| compound | space group | functional | largest lasting moment of a d shell in the paramagnet [μB] | largest instantaneous moment of a d shell [μB] | mass enhancement of the quasiparticles |
|---|---|---|---|---|---|
| W₂VS₆ | Cm, #8 | PBEsol+DMFT | 0.308 | 1.798 | 1.214 |
| SnNbHfS₆ | Cm, #8 | PBEsol+DMFT | 0.194 | 1.668 | 1.107 |